BEEF-vdW predicts that Co8W2MoTa (space group P3m1) has an energy of formation of -0.01 eV per atom.
r2SCAN+D3(BJ) gives TiCaBr5 (space group C2/c) a volume of 30.4 Å³ per atom.
DFT-LDA gives Mo4WNb3 (space group P4/mmm) a calculated band gap of 0.00 eV.
GFN1-xTB (tight binding) predicts that Pd8Mo (space group I4/mmm) (under biaxial strain of +1.5% in the (001) plane, other dimensions fixed) has an energy relative to the unstrained cell of 6.698 meV/atom and a mean in-plane stress, positive in tension of 4.195 GPa.
PET-OMat-S (machine-learned potential) gives PbZr2C MAX phase an energy of formation of -0.72 eV per atom.
MACE-MPA-0 (machine-learned potential) gives Cu3Rh2Mo3 (space group R32) a shear modulus (Hill average) of 71.47 GPa, a Young's modulus (Hill average) of 193.7 GPa, an elastic constant C11 of 310.3 GPa, an elastic constant C12 of 171.0 GPa, an elastic constant C13 of 181.8 GPa and an elastic constant C33 of 311.8 GPa.
PBEsol+DMFT predicts that MoCr2S2Se4 (space group P3m1) has a largest lasting moment of a d shell in the paramagnet of 0.105 μB and a largest instantaneous moment of a d shell of 2.025 μB.
DFT (PBEsol) predicts that Mn2PdAuSb2 (space group P-4m2) has a net moment of 1.50 μB per atom.
r2SCAN meta-GGA gives a 2D sheet of ZnSnSe2 (+2.4% in-plane biaxial strain) (remark: doubtful) an electron affinity of 4.23 eV.
HSE06 hybrid DFT predicts that Pb2AuSrGe (space group I4mm) has a calculated band gap of 0.00 eV.
optB86b-vdW predicts that Ag3Co2Sc3 (space group P-62m) has a density of states within about 0.2 eV of the Fermi level of 0.636 states/eV per atom.
DFT (PBEsol) predicts that SnAuNi (space group F-43m) has a density of states within about 0.2 eV of the Fermi level of 0.688 states/eV per atom and a mean Fermi velocity of 6.483 10⁵ m/s.